DFT results

Sc3ZnN2 [P63/mmc], Mg-on-Zn substitution, 1/8 substitution by r²SCAN => density of states within about 0.4 eV of the Fermi level 0.473 states/eV per atom
ordered GeSe0.5Te0.5 [R3m], neutral Te vacancy, 28 atoms per supercell, pure elements as reference by N12 (remark: doubtful: it includes the strain energy of another functional's geometry) => formation energy 2.33 eV
double perovskite Sr2AlNbO6, Fe-on-Nb substitution, 1/4 substitution by PBEsol+U => net spin moment of the cell 3 μB, largest spin moment on one atom 3.160 μB
Y2Sc4InGaC2 [I4/mmm] by r2SCAN+D3(BJ) => volume 19.7 Å³/atom
Ga5Al3N7P [Cm], Mn-on-Al substitution (site 2 of 3), 1/6 substitution by r2SCAN+rVV10 (remark: doubtful: the moment doesn't fit the electron count, so bands are partly filled on this k-mesh) => net spin moment of the cell 4.4 μB, largest spin moment on one atom 3.972 μB
(010) MgTe surface [Pmmn], 21.0 Å thick film by BLYP => ionization energy 5.25 eV
ScZrGe4 [Amm2] by DFT-LDA (remark: doubtful: it includes the strain energy of another functional's geometry) => formation energy -0.70 eV/atom
GaAlSe3 [R3c], neutral Ga-on-Al antisite, 30-atom cell, from the pure elements by PET-OMAD-S (machine-learned potential) => formation energy 1.00 eV
Ti2Rh5Si [Pbam], neutral Rh antisite on the Si site, 32 atoms per supercell, pure elements as reference by OFR2 (remark: doubtful: it includes the strain energy of another functional's geometry) => formation energy 2.85 eV
CoFe [P4mm], neutral Co vacancy (site 3 of 4), periodic cell with 32 atoms by GGA-PBEsol => mean outward shift of the defect site's first shell of neighbours -0.076 Å, largest shift of a host atom 0.078 Å
NbPd5Al [P4/mmm], Zn-on-Pd substitution (11-fold site), 1/20 substitution by optB88-vdW (remark: doubtful: it includes the strain energy of another functional's geometry) => substitution energy 1.59 eV
AlPSe3 [R3], sheet, 1 layer by HSE06+D3(BJ) => theoretical band gap 1.34 eV